With transition-state theory on optB88-vdW//r2SCAN+rVV10, we obtain for the reaction OH* + triazole → C2H2N3* + H2O (triazole = 1,2,4-triazole) on amorphous SiO2 with 4.1 OH per nm² (1.45 nm² cell, gas at 10 Pa) (remark: r2SCAN+rVV10 missed its lab check on sticking probabilities; one patch of a glass that a learned potential made; the slab has a lower form) a Arrhenius activation energy of the reaction from the adsorbed state (250 °C) of 1.42 eV, a log10 of the rate constant of the reaction from the adsorbed state in s⁻¹ (250 °C) of -2.3, a log10 of the reverse rate constant in s⁻¹ (250 °C) of 6.5 and a log10 of the reaction probability per collision (250 °C) of -7.7.